Crystal & Symmetry & Method & Result \\
\hline
Mg2RhIrO8 & Cmmm & r²SCAN & mean phonon frequency (Mg) 314 cm-1; mean phonon frequency (Rh) 260 cm-1; mean phonon frequency (Ir) 206 cm-1; mean phonon frequency (O) 467 cm-1 \\
orthorhombic CuMgScSe3 & Cmcm & r²SCAN & mean phonon frequency (Cu) 127 cm-1; mean phonon frequency (Mg) 138 cm-1; mean phonon frequency (Sc) 180 cm-1; mean phonon frequency (Se) 136 cm-1 \\
CsIn5S8 & C2/m & r²SCAN & mean phonon frequency (Cs) 53 cm-1; mean phonon frequency (In) 113 cm-1; mean phonon frequency (S) 229 cm-1 \\
monoclinic Ba2Sn3O8 & C2/m & r²SCAN & mean phonon frequency (Ba) 108 cm-1; mean phonon frequency (Sn) 204 cm-1; mean phonon frequency (O) 417 cm-1 \\
Cu2Ge(PO4)2(OH)2·4H2O & P21/c & r²SCAN & mean phonon frequency (Cu) 202 cm-1; mean phonon frequency (Ge) 277 cm-1; mean phonon frequency (H) 1686 cm-1; mean phonon frequency (P) 644 cm-1; mean phonon frequency (O) 481 cm-1 \\
β1-K2ThF6 & - & r²SCAN & mean phonon frequency (K) 136 cm-1; mean phonon frequency (Th) 131 cm-1; mean phonon frequency (F) 258 cm-1 \\
monoclinic As2Se3 & P21/c & r2SCAN+rVV10 & mean phonon frequency (As) 163 cm-1; mean phonon frequency (Se) 135 cm-1 \\
triclinic BaZn2(BO3)2 & P-1 & r²SCAN & mean phonon frequency (Ba) 92 cm-1; mean phonon frequency (Zn) 185 cm-1; mean phonon frequency (B) 895 cm-1; mean phonon frequency (O) 477 cm-1 \\